Task: estimate the DFT-PBE result for FePb2TeO6 (space group No. 225).
Answer: magnetization M 0.42 Bohr magnetons per atom